DFT results

Task: estimate the HSE result for ZnGa2SiAs4 (I-42m, no. 121) (ε_biax = -1% in the (100) plane).
Answer: volume 22 Å³ per atom